compound  case  method  shortest Br_ads–Ir_surf bond distance [Å]
Br2 on the bare iridium (111) surface  coverage 0.98 per nm², reacted: split into 2 × Br (on Ir), 1 Br-Br bond opened  r2SCAN+rVV10  2.58